DFT results

Task: estimate the r²SCAN result for SrAg8Ga4 [I4/mmm].
Answer: bandwidth of hyperbolic dispersion 0.00 eV and interband ε2 averaged over 800–2500 nm 43